Ca5Ni4 (space group C2/m, No. 12)
functional: r2SCAN
bare plasma frequency ωpl: 2.80 eV
rms band velocity at the Fermi level: 3.68 ×10⁵ m/s
resistivity–mean free path product (ρλ): 25.3 ×10⁻¹⁶ Ω m²
minimum plasma frequency: 2.44 eV
maximum plasma energy ħω_p: 3.23 eV
ρλ product along the best axis: 18.4 ×10⁻¹⁶ Ω m²

Sr2Zn3Ga4Ge (space group P-4m2, No. 115)
functional: r2SCAN
bare plasma frequency ωpl: 4.84 eV
rms band velocity at the Fermi level: 7.46 ×10⁵ m/s
resistivity–mean free path product (ρλ): 16.8 ×10⁻¹⁶ Ω m²
minimum plasma frequency: 2.89 eV
maximum plasma energy ħω_p: 5.57 eV
ρλ product along the best axis: 13.2 ×10⁻¹⁶ Ω m²

Mg6VH16 (space group Fm-3m)
functional: r2SCAN
bare plasma frequency ωpl: 1.34 eV
rms band velocity at the Fermi level: 3.55 ×10⁵ m/s
resistivity–mean free path product (ρλ): 102 ×10⁻¹⁶ Ω m²

MnFe4Ga (space group P-1, No. 2)
functional: r2SCAN
bare plasma frequency ωpl: 4.60 eV
rms band velocity at the Fermi level: 4.17 ×10⁵ m/s
resistivity–mean free path product (ρλ): 13.2 ×10⁻¹⁶ Ω m²
minimum plasma frequency: 4.05 eV
maximum plasma energy ħω_p: 5.00 eV
ρλ product along the best axis: 11.4 ×10⁻¹⁶ Ω m²

Ba3Rh4Si16 (space group I4/mmm, No. 139)
functional: r2SCAN
bare plasma frequency ωpl: 3.45 eV
rms band velocity at the Fermi level: 4.41 ×10⁵ m/s
resistivity–mean free path product (ρλ): 19.9 ×10⁻¹⁶ Ω m²
minimum plasma frequency: 2.48 eV
maximum plasma energy ħω_p: 3.84 eV
ρλ product along the best axis: 16.5 ×10⁻¹⁶ Ω m²

PrNi2Bi2 (space group P4/nmm)
functional: r2SCAN
bare plasma frequency ωpl: 3.67 eV
rms band velocity at the Fermi level: 5.32 ×10⁵ m/s
resistivity–mean free path product (ρλ): 20.6 ×10⁻¹⁶ Ω m²
minimum plasma frequency: 3.04 eV
maximum plasma energy ħω_p: 3.95 eV
ρλ product along the best axis: 17.8 ×10⁻¹⁶ Ω m²

Sc2Cr4Fe3C3 (space group C2/c)
functional: r2SCAN
bare plasma frequency ωpl: 1.22 eV
rms band velocity at the Fermi level: 1.04 ×10⁵ m/s
resistivity–mean free path product (ρλ): 37.5 ×10⁻¹⁶ Ω m²
minimum plasma frequency: 0.77 eV
maximum plasma energy ħω_p: 1.48 eV
ρλ product along the best axis: 27.8 ×10⁻¹⁶ Ω m²

Y2Co3Ga5 (space group Ibam)
functional: r2SCAN
bare plasma frequency ωpl: 1.75 eV
rms band velocity at the Fermi level: 2.26 ×10⁵ m/s
resistivity–mean free path product (ρλ): 39.0 ×10⁻¹⁶ Ω m²
minimum plasma frequency: 1.47 eV
maximum plasma energy ħω_p: 1.95 eV
ρλ product along the best axis: 31.3 ×10⁻¹⁶ Ω m²

Ti3Nb2Ir (space group Cmmm, No. 65)
functional: r2SCAN
bare plasma frequency ωpl: 3.98 eV
rms band velocity at the Fermi level: 3.10 ×10⁵ m/s
resistivity–mean free path product (ρλ): 10.6 ×10⁻¹⁶ Ω m²
minimum plasma frequency: 3.72 eV
maximum plasma energy ħω_p: 4.12 eV
ρλ product along the best axis: 9.81 ×10⁻¹⁶ Ω m²

Li2Ba2Cd (space group Immm)
functional: r2SCAN
bare plasma frequency ωpl: 2.42 eV
rms band velocity at the Fermi level: 3.57 ×10⁵ m/s
resistivity–mean free path product (ρλ): 32.0 ×10⁻¹⁶ Ω m²
minimum plasma frequency: 2.13 eV
maximum plasma energy ħω_p: 2.72 eV
ρλ product along the best axis: 27.8 ×10⁻¹⁶ Ω m²

MgHfP2 (space group R-3m, No. 166)
functional: r2SCAN
bare plasma frequency ωpl: 2.28 eV
rms band velocity at the Fermi level: 5.23 ×10⁵ m/s
resistivity–mean free path product (ρλ): 50.9 ×10⁻¹⁶ Ω m²
minimum plasma frequency: 2.03 eV
maximum plasma energy ħω_p: 2.40 eV
ρλ product along the best axis: 46.9 ×10⁻¹⁶ Ω m²

TaNi4B2 (space group Cmmm, No. 65)
functional: r2SCAN
bare plasma frequency ωpl: 4.91 eV
rms band velocity at the Fermi level: 3.51 ×10⁵ m/s
resistivity–mean free path product (ρλ): 8.13 ×10⁻¹⁶ Ω m²
minimum plasma frequency: 4.73 eV
maximum plasma energy ħω_p: 5.12 eV
ρλ product along the best axis: 7.75 ×10⁻¹⁶ Ω m²